Simulation summary

Formula & Space group & Case & Method & Remark & Result \\
\hline
rutile SnO2 & P42/mnm & C on O's site, net spin 1 μB at charge +3 and 0 μB at charge +2 & HISS & it has rearranged away from the named sites; the same atoms are lower as another defect; a lower electronic state was found; the carrier changes its orbital on the way; one vibration describes it poorly; from an extrapolated curve; such barriers missed their lab check, and real ones can be far lower & classical barrier to electron trapping by the defect in charge state +3, from configuration-coordinate curves 0.17 eV \\
bixbyite diindium trioxide & Ia-3 & substitutional phosphorus impurity at the indium site (PIn), +2 charge state, on the C2 indium site & HSE06 (partly with r²SCAN force constants) + T-matrix & not checked against measurements; the defect's scattering is probably a little low; a charged defect's resonance can depend on the cell's size & lowest phonon scattering resonance frequency (sharp or broad) from phase-shift analysis 2.2 THz \\
W_i in amorphous Al$_{3}$O$_{3}$N & - & charge +4, Fermi level at the gap centre, ⟨lowest-energy site⟩ averaged over the simulation cells & PBEsol on r²SCAN geometries & not checked against measurements; a learned potential made the glass & solution energy referenced to bulk W 4.17 eV; solution energy relative to a free W atom -4.98 eV \\
NH2 adsorbed on GaN(10-10), with one OH on each top Ga and one H on each top N & - & coverage 1.01 per nm², intact & HSE06-D3//r²SCAN+rVV10 & not checked against measurements & adsorption energy E$_{ads}$ (negative = exothermic) -0.44 eV \\
gaseous Fe(C2Me2)(CO)4 & - & name: (2-butyne)tetracarbonyliron & G0W0@ωB97X-D3(BJ)//ωB97X-D3(BJ) & not checked against measurements & binding energy of occupied level 7 counted down from the HOMO, degenerate levels counted once 14.2 eV; binding energy of occupied level 8 counted down from the HOMO, degenerate levels counted once 14.4 eV; binding energy of occupied level 9 counted down from the HOMO, degenerate levels counted once 14.7 eV; binding energy of occupied level 10 counted down from the HOMO, degenerate levels counted once 14.7 eV; binding energy of occupied level 11 counted down from the HOMO, degenerate levels counted once 14.7 eV; binding energy of occupied level 12 counted down from the HOMO, degenerate levels counted once 14.9 eV \\
Zn$_{2}$SnO$_{4}$ (P$_{4122}$) with 6.25% Si substitution for Zn (1.5×10²¹ cm⁻³) & - & neutral dopant in a periodic supercell, site coordinated by 4 O, undoped r2SCAN lattice parameters, site symmetry 2, without SOC & r²SCAN & the same calculation in HSE06 missed its lab check; another form is close in energy, and other methods may prefer it & theoretical energy gap change due to doping, between the band edges of host character -0.138 eV \\
the reaction SiH3N(CH3)2* → N(CH3)2* + SiH3* on Si-terminated tetragonal MoSi2(112) precovered with 16.9 Si per nm² & - & 1.24 nm² cell & r²SCAN+rVV10//rev-vdW-DF2 & the same calculation in rev-vdW-DF2 missed its lab check on clean surfaces' barriers; the surface itself rearranges; the layer has a lower arrangement that the search missed; the layer rearranges into a lower form than its reference & energy barrier for the surface reaction from the adsorbed initial state 0.48 eV \\
Sb_3 cluster on Ru(0001) fully covered with H occupying the fcc hollow sites & - & lowest-energy structure found, unreacted with the surface & RPBE & the same calculation in r2SCAN+rVV10 missed its lab check & average energy per atom needed to remove all atoms of the cluster from the surface to vacuum as free atoms 2.53 eV \\
amorphous Ga-Zn oxide (Ga:Zn = 5:1) & - & Zn atom (neighbours O at 1.88, 1.91, 2.01 and 2.31 Å; nearest metal Ga at 2.89 Å; 2.7 Å from the defect) at interstitial H (charge +1; as a hydroxyl; nearest metals Ga at 2.4 Å, Ga at 2.4 Å, Ga at 2.6 Å, Zn at 2.7 Å and Zn at 3.1 Å) & HSE06 on r²SCAN geometries & such values missed their lab check; a learned potential made the glass; the sign means little, as η is near 1 & zinc-67 quadrupolar coupling C_Q -39.7 MHz; quadrupolar asymmetry parameter η$_{Q}$ 0.93 \\
amorphous In-Ga-Zn oxide (In:Ga:Zn = 1:1:2) & - & O atom (bonded to 1 In, 2 Ga and 1 Zn; to 2 Ga and 1 Zn without the defect; 3.61 Å from the defect) at an O vacancy (charge +2; the missing O was bonded to 1 In and 2 Ga; nearest metals Ga at 1.8 Å, In at 2.4 Å, Ga at 2.7 Å, Ga at 3.2 Å and In at 3.6 Å) & HSE06 on r²SCAN geometries & such values missed their lab check; a learned potential made the glass & C_Q(¹⁷O) 2.90 MHz \\
amorphous In-Ga-Zn-O (In:Ga:Zn = 1:1:4) & - & Ga atom (bonded to 5 O at 1.88 to 2.10 Å), defect-free, melt-quenched sample 6 & r²SCAN & such values missed their lab check; a learned potential made the glass & C_Q (e²qQ/h) of ⁷¹Ga -7.2 MHz; quadrupolar asymmetry parameter η$_{Q}$ 0.54 \\
cubic cadmium(II) telluride & - & substitutional rhodium impurity at the cadmium site (RhCd) & r²SCAN+rVV10 with HSE06 band edges & such peaks were too low in GaN & peak emission energy E$_{em}$ for electron capture at charge +1 (if radiative) 1.14 eV \\
amorphous In-Ga oxide (In:Ga = 2:1) & - & O atom (of a hydroxyl; neighbours Ga at 1.87 Å (which has 5 O), In at 2.16 Å (6 O); H at 0.994 Å; 0.99 Å from the defect) at interstitial H (charge -1; as a hydroxyl; nearest metals Ga at 2.4 Å, In at 2.6 Å, Ga at 2.8 Å, In at 3.0 Å and In at 3.1 Å) & HSE06 ΔSCF on r²SCAN geometries & a learned potential made the glass; metals trap two of the electrons, and in HSE06 such forms are almost never as stable as charge +1; without the cell's charged background, about 0.2 eV higher per unit of positive charge & XPS chemical shift ΔE$_{b}$ of the O 1s level relative to its mean in the defect-free film 1.15 eV \\
SiH$_{2}$I$_{2}$* → SiHI$_{2}$* + H* step on PtSi(011) with Si termination, axes b < a < c, and 5.1 F per nm² preadsorbed & - & lateral cell area: 1.58 nm² & rev-vdW-DF2 & this method missed its lab check on clean surfaces' barriers & activation energy of the reverse reaction from the separately adsorbed products 0.51 eV \\
reaction Rh(cod)(Cp)* + O* → Rh(cyclo[CCH$_{2}$CH$_{2}$CHCHCH$_{2}$CH$_{2}$CH])(Cp)* + OH* on Rh(100) & - & cod: 1,5-cyclooctadiene & harmonic transition-state theory on RPBE//rev-vdW-DF2 & - & common logarithm of the rate constant of the forward reaction in s⁻¹ per site, at 200 °C and unit coverages -4.0; common logarithm of the rate constant of the forward reaction in s⁻¹ per site, at 300 °C and unit coverages -1.1; common logarithm of the rate constant of the forward reaction in s⁻¹ per site, at 400 °C and unit coverages 1.0 \\
uncovered (111) face of iridium & - & C atom (in CO; bonded to O, and to Ir of the surface) of the adsorbed product of the step Ni(CO)4 → Ni(CO)3* + CO*, 0.98 nm⁻² coverage & r²SCAN ΔSCF on r²SCAN+rVV10 geometries & its lab check passed, but had no case like this; the product may have lower forms & C 1s core-level binding energy relative to E$_{F}$ (calibrated against one experimental peak) 286.11 eV \\
[Fe(C$_{3}$H$_{2}$O$_{4}$)(OH)(H$_{2}$O)$_{2}$]⁻(aq) & - & trigonal bipyramidal, quintet, ligand bound by 2 carboxyl O; ligand, in any protonation state: malonate & B3LYP-D4/C-PCM with no outer waters & - & max. harmonic vib. freq. 3837 cm-1 \\
Hf$_{0.5}$Zr$_{0.5}$O$_{2}$:(Sc,W) in the polar Pca2₁ phase, on 12.5% and 6.25% of cation sites respectively & - & fully relaxed, one Hf$_{13}$Zr$_{13}$Sc$_{4}$W$_{2}$O$_{64}$ SQS, lowest unconstrained polarization switching pathway found for 32 f.u. & HSE06 on r²SCAN+rVV10 geometries & not checked against measurements & transition-state energy for polarization switching, relative to the initial polar state 20.4 meV per formula unit \\
hexagonal hafnium diboride & P6/mmm & AlB$_{2}$ structure, under uniaxial tensile stress along [10-10] & r²SCAN & - & minimum phonon frequency over q-points commensurate with a small supercell at a tensile strain of 10% (excluding acoustic modes at Γ, imaginary given as negative) 3.90 THz \\
H-occupied O vacancy in amorphous In-Ge oxide with In:Ge = 5:1 & - & charge state -1, H–In bond lengths 1.81, 2.39 and 2.40 Å, nearest H–O distance 2.73 Å & r²SCAN & a learned potential made the glass; this method's wavenumbers just missed their lab check & largest harmonic wavenumber of the hydrogen vibrations 1479 cm-1; Bader charge of the hydrogen atom -0.45 e \\
amorphous SiO2 with 4.1 Si-CH3 per nm² & - & one impact of a neutral 25 eV Xe atom, incident along the normal, on a line that passes 0.98 Å from H 1.2 Å above the top and 1.54 Å from H 1.4 Å above the top, slab at 0 K, at the moment of the greatest force on the projectile & RPBE on r²SCAN geometries & not checked against measurements; one trajectory, not a mean; a learned potential made the glass & PE vs. resting slab + distant projectile 7.11 eV \\
gaseous NOI & - & name: iodooxonitrogen & binary-encounter-Bethe (BEB) theory on G0W0 levels//ωB97X-D3(BJ) & not checked against measurements & total cross section for ionization by electron impact at 10 eV 0.0481 Å²; total cross section for ionization by electron impact at 12 eV 1.07 Å²; total cross section for ionization by electron impact at 15 eV 2.46 Å²; total cross section for ionization by electron impact at 20 eV 4.22 Å²; total cross section for ionization by electron impact at 30 eV 6.66 Å²; total cross section for ionization by electron impact at 50 eV 8.37 Å² \\
amorphous In-Ga-Zn-O (In:Ga:Zn = 3:1:1) & - & O atom (bonded to 1 In and 2 Ga; 2.68 Å from the defect) at interstitial H (charge -1; as H on metal; nearest metals In at 1.8 Å, In at 2.0 Å, Ga at 3.2 Å, Zn at 3.3 Å and Ga at 3.5 Å) & LAK on r²SCAN geometries & such values missed their lab check; a learned potential made the glass; usually not the lowest form at this charge & C_Q(¹⁷O) 5.36 MHz \\
zinc blende boron nitride & - & vacant boron site paired with a substitutional carbon impurity at the nitrogen site (VB–CN), charge -1, spin 1/2, about Cs symmetry, nucleus: C with 3 B at 1.56 Å, part of the defect, 2.75 Å from the atom with the most spin & HSE & - & ¹³C Fermi contact term a 0.77 MHz; anisotropic ¹³C HFC A$_{aniso}$ (A∥ = A$_{iso}$ + 2A_aniso) -5.91 MHz; spin-up minus spin-down electron count in the atom's Voronoi cell -0.024 electrons; integrated p spin density inside the atomic PAW sphere -0.009 electrons \\
amorphous In-Ga-Zn oxide (In:Ga:Zn = 2:1:3) & - & Zn atom (bonded to 4 O; 3.16 Å from the defect) at an O vacancy (charge +2; the missing O was bonded to 2 In and 1 Zn; nearest metals Zn at 2.4 Å, Zn at 2.6 Å, In at 2.7 Å, In at 3.0 Å and In at 3.1 Å) & LAK on r²SCAN geometries & such values missed their lab check; a learned potential made the glass & zinc-67 quadrupolar coupling C_Q 19.8 MHz \\
monoclinic hafnium(IV) oxide & - & substitutional rhodium impurity at the hafnium site (RhHf) & DD-RSH-CAM & less sure for a partly filled d or f shell; an unsure finite-size correction & trap level E$_{t}$ − E$_{v}$ (-3/-5) 6.39 eV; trap depth E$_{c}$ − E$_{t}$ (-3/-5) 0.45 eV \\
beta-gallium sesquioxide & - & substitutional phosphorus impurity at the oxygen site (PO), O site with 3 Ga ligands, mean bond length 1.91 Å, net spin moment 1 μB when the charge is +2 and 0 μB when it is +1, metastable geometry at charge +1 & HISS & one charge is never the lowest (negative U); such values missed their lab check & E$_{em}$ for electron capture at q = +2 (vertical, if radiative) 1.30 eV; E$_{abs}$ for electron photoemission to the conduction band from q = +1 (vertical) 3.93 eV \\
SiH$_{4}$ adsorbed on Si-terminated NbSi$_{2}$(10-12) precovered with 6.5 Br per nm² & - & lateral cell area: 1.53 nm² & rev-vdW-DF2 & the surface itself rearranges & net QTAIM charge on the adsorbate -0.01 e; adsorption-induced work function change 0.01 eV; harmonic ν$_{max}$ of the adsorbate 2192 cm-1 \\
cubic diamond (carbon) & - & boron interstitial (B$_\text{i}$), total spin moment of 0 μB in the +1 charge state and 1 μB in the 0 charge state, with a metastable structure in the +1 charge state & HSE06 + one-dimensional multiphonon theory & other routes probably dominate; such values missed their lab check badly, and real capture can be far faster & direct MPE hole capture cross section at 300 K (initial charge 0) 9.8e-21 cm²; direct MPE hole capture cross section at 150 K (initial charge 0) 7.7e-21 cm²; direct MPE hole capture cross section at 450 K (initial charge 0) 2.1e-20 cm²; hole capture coefficient C$_{p}$ at 300 K by direct multiphonon capture, initial charge state 0 1.5e-13 cm³/s; E$_{a}$(σ$_{p}$) near 300 K, q = 0 before capture 0.03 eV \\
cleavage of the Si–Ge bond by HF in water for the SiF$_{3}$-Ge(GeH$_{3}$)$_{3}$ cluster model of SiGe & - & associative pathway, 3 additional explicit waters, etchant concentration 1 mol/L & LC-ωPBE-D3(BJ)/SMD//B3LYP-D4 & this method missed its lab check & ΔG of the reactant complex vs. separated reactants (25 °C) 33.6 kJ/mol; G(first intermediate, adduct) − G(separated reactants) at 25 °C 9.7 kJ/mol; Gibbs energy at 25 °C of the second transition state, where the silicon–germanium bond breaks, referenced to infinitely separated reactants 96.7 kJ/mol; relative free energy of the bond-cleaved second intermediate bearing a new group on its center (25 °C, sum of isolated reactants set to zero) 94.1 kJ/mol; ΔG(TS3) vs. separated reactants (Si–O formation, H transfer, 25 °C) 86.2 kJ/mol; ΔG$_{PC}$ relative to isolated reactants (T = 25 °C) -62.0 kJ/mol \\
transition state of the gas-phase protolysis Si(CH3)3(N(CH3)2) + CH3SH → Si(CH3)3(SCH3) + HN(CH3)2 & - & singlet reaction channel & ωB97X-D3(BJ) & - & bond-breaking Si···N distance 1.93 Å; MBO(Si–N) for the breaking bond 0.70; bond-breaking H···S distance 2.07 Å; MBO(H–S) for the breaking bond 0.24; interatomic distance R(Si-S) of the incipient bond 2.67 Å; Mayer bond order of the developing silicon–sulfur bond 0.54 \\
(110) surface of molybdenum, initially bare, with 3.6 sulfur atoms added per square nanometer & - & recoil ejection of S from the surface, PKA: outermost S with 4 S–Mo bonds to the surface, direction: outward normal, cell: 0.84 nm², temperature: 0 K & r²SCAN molecular dynamics & this method missed its lab check on differences between elements' cohesive energies & min. recoil energy required for ejection 6.87 eV; ratio of the recoil energy threshold to the removal energy with atoms held fixed 1.04 \\